* tetragonal In4CuAg (I422), neutral Ag-on-Cu antisite, 24-atom simulation cell: DFT-PBEsol density of electronic states g(E) within roughly 0.4 eV on either side of the Fermi level 0.363 states/eV per atom
* hexagonal Hf2Ta2CN3 (P-6m2), Zr substitutional on Hf, 1 out of 8: DFT-r2SCAN density of electronic states g(E) within roughly 0.4 eV on either side of the Fermi level 0.297 states/eV per atom
* PbSi3C3Sn, isolated sheet: vdW-DF (remark: doubtful) density of electronic states g(E) within roughly 0.4 eV on either side of the Fermi level 0.205 states/eV per atom
* SnGeSi (P3m1), Al substituting for Ge (next to 3 Ge and 1 Sn), 1 in 8: DFT-PBEsol density of electronic states g(E) within roughly 0.4 eV on either side of the Fermi level 0.134 states/eV per atom
* D03 NiFe3: AM05 density of electronic states g(E) within roughly 0.4 eV on either side of the Fermi level 1.095 states/eV per atom, spin polarisation near the Fermi level -49.59 %, maximum local spin moment 2.647 μ_B
* TiOBr, Pt substitutional on Ti in a sheet, Pt doping level: 25%: DFT-r2SCAN (remark: doubtful: the average over energy may be far from the value at the Fermi level itself, and can even change the other way) density of electronic states g(E) within roughly 0.4 eV on either side of the Fermi level 0.092 states/eV per atom
* hexagonal MoWN2 (P63/mmc): DFT-PBEsol density of electronic states g(E) within roughly 0.4 eV on either side of the Fermi level 0.410 states/eV per atom
* hexagonal SnMo2TaS8 (P-6m2): DFT-r2SCAN density of electronic states g(E) within roughly 0.4 eV on either side of the Fermi level 0.194 states/eV per atom
* tetragonal NiCo3Si8 (I4/mmm), Cu substitutional on Ni, 1 out of 4: AM05 density of electronic states g(E) within roughly 0.4 eV on either side of the Fermi level 0.250 states/eV per atom
* rhombohedral MoWTaN3 (R3), neutral interstitial C atom, 24-atom simulation cell: DFT-r2SCAN density of electronic states g(E) within roughly 0.4 eV on either side of the Fermi level 0.385 states/eV per atom
* tetragonal Ru4NbTaTi2 (P4/mmm), neutral interstitial B atom, 32-atom simulation cell: DFT-PBEsol density of electronic states g(E) within roughly 0.4 eV on either side of the Fermi level 0.643 states/eV per atom
* rhombohedral AlGa5As3Sb3 (R3), Fe substitutional on Ga (site 3 of 3), 1 out of 10: DFT-PBEsol density of electronic states g(E) within roughly 0.4 eV on either side of the Fermi level 0.250 states/eV per atom, spin polarisation near the Fermi level -26.83 %, net spin magnetization integrated over the cell 3.603 μ_B, maximum local spin moment 2.767 μ_B